Simulation summary

Compound  Symmetry  System  Functional  Result
Pt3Ni5  R3m  Ag substituting for Ni (site 3 of 5), 5% Ag  DFT (r2SCAN)  average DOS within approximately ±0.4 eV of the Fermi level 0.865 states/eV per atom; spin polarisation of the electronic states near the Fermi level -61.00 %; highest spin magnetic moment among all atomic sites 1.071 μ_B
Sc2Pd4ZnIn  R-3m  Hf substitutional on Sc, 1 in every 8 substituted  HSE12s  average DOS within approximately ±0.4 eV of the Fermi level 0.415 states/eV per atom
fluorite-type PtAl2  Fm-3m  Au substitutional on Al, 1 in every 16 substituted  DFT (PBEsol)  average DOS within approximately ±0.4 eV of the Fermi level 0.393 states/eV per atom
Sc4IrCu2Al  R-3m  -  DFT (r2SCAN)  average DOS within approximately ±0.4 eV of the Fermi level 0.566 states/eV per atom
Ta2MoVS8  Pmm2  neutral S antisite on the Ta site (site 1 of 2), supercell of 24 atoms  HSE06+D3(BJ)  average DOS within approximately ±0.4 eV of the Fermi level 0.153 states/eV per atom; spin polarisation of the electronic states near the Fermi level -5.10 %; net spin magnetic moment per cell 4.659 μ_B; highest spin magnetic moment among all atomic sites 1.494 μ_B
V4In2CN  P-3m1  O substitutional on C, 1 in every 4 substituted  DFT (PBEsol)  average DOS within approximately ±0.4 eV of the Fermi level 0.805 states/eV per atom
LaFeSi2  Cmcm  -  hybrid DFT (HSE06)  average DOS within approximately ±0.4 eV of the Fermi level 0.362 states/eV per atom
Sr2Ir3AgGa4  C222  Hg substitutional on Ga (site 3 of 3), 1 in every 12 substituted  DFT (PBEsol)  average DOS within approximately ±0.4 eV of the Fermi level 0.456 states/eV per atom